Compound, Symmetry, System, Theory, Result
ScNbMo2Fe2, Imm2, -, SevenNet-l3i5 (machine-learned potential), enthalpy of formation -0.14 eV atom⁻¹
TiTaSi2, R-3m, -, LAK, average DOS within approximately ±0.2 eV of the Fermi level 0.528 states/eV per atom; average vF 4.784 10⁵ m/s
ordered Si0.5Ge0.5, P63/mmc, -, DFT (PBEsol), cell volume per atom 17.7 Å³ per atom
LaPt2Si, R-3m, with the lattice vectors of LaNi2Si, DFT (PBEsol), average DOS within approximately ±0.2 eV of the Fermi level 0.445 states/eV per atom; average vF 6.583 10⁵ m/s
LaFe3Sn2, P6/mmm, -, MACE-MPA-0 (machine-learned potential), cell volume per atom 19.2 Å³ per atom
ordered Sn0.5Ge0.5C7, Imm2, -, PET-MAD-S 1.6 (machine-learned potential), enthalpy of formation 1.02 eV atom⁻¹
GaSbSe3, -, sheet, AM05, calculated electronic band gap 0.00 eV
Mg10AlAs, Amm2, +1.2% strain applied along the [010] axis, MS2, calculated electronic band gap 0.00 eV